## TiZrAl4O10 (space group Amm2)
SevenNet-0 (machine-learned potential) results
largest normal-mode wavenumber at the simulation cell's Brillouin-zone center: 837.1 1/cm

## In4As3P (space group P-43m)
PET-MAD-S 1.6 (machine-learned potential) results
largest normal-mode wavenumber at the simulation cell's Brillouin-zone center: 290.8 1/cm
ΔH_mix relative to InP (F-43m) and InAs (F-43m): 2.143 meV per atom

## Li2Sb2SeS3 (space group Pm)
PET-OMat-S (machine-learned potential) results
largest normal-mode wavenumber at the simulation cell's Brillouin-zone center: 342.2 1/cm

## HfTi2ZrO8 (space group P422)
DFT (PBEsol) results
largest normal-mode wavenumber at the simulation cell's Brillouin-zone center: 745.2 1/cm

## gallium monophosphide
DFT (r2SCAN) results
largest normal-mode wavenumber at the simulation cell's Brillouin-zone center: 368.7 1/cm

## Y4SbAsS3 (space group P-6m2)
DFT (PBEsol) results
largest normal-mode wavenumber at the simulation cell's Brillouin-zone center: 346.0 1/cm
ΔH_mix relative to Y4As2S3 (P-6m2) and Y4Sb2S3 (P-6m2): 13.88 meV per atom

## TaCu3Se2S2 (space group Cmm2)
DFT (PBE) results
largest normal-mode wavenumber at the simulation cell's Brillouin-zone center: 399.3 1/cm
ΔH_mix relative to Cu3TaS4 (P-43m) and Cu3TaSe4 (P-43m): -2.967 meV per atom

## AlBP2 (space group P-4m2)
DFT (PBEsol) results
largest normal-mode wavenumber at the simulation cell's Brillouin-zone center: 665.5 1/cm

## AlGaSb2 (space group P-4m2)
MACE-MPA-0 (machine-learned potential) results
largest normal-mode wavenumber at the simulation cell's Brillouin-zone center: 285.4 1/cm
ΔH_mix relative to GaSb (F-43m) and AlSb (F-43m): -4.209 meV per atom

## HfPtS4, sheet
CHGNet 0.3.0 (machine-learned potential) results
largest normal-mode wavenumber at the simulation cell's Brillouin-zone center: 354.0 1/cm

## Zr2SrBaO6 (space group Pmn21)
rigid-ion Morse (force field) results
largest normal-mode wavenumber at the simulation cell's Brillouin-zone center: 942.8 1/cm
ΔH_mix relative to SrZrO3 (Pnma) and BaZrO3 (Pnma): 11.00 meV per atom

## ordered Sn2.5Ge0.5N4 (space group Pm)
DFT (PBEsol) results
largest normal-mode wavenumber at the simulation cell's Brillouin-zone center: 808.1 1/cm